Within DFT-r2SCAN, the (0001) face of hexagonal CMg19N9S2Sb (space group P6_3/mmc, no. 194) (remark: may be polar) is found to have a surface energy γ of 1.38 J/m^2.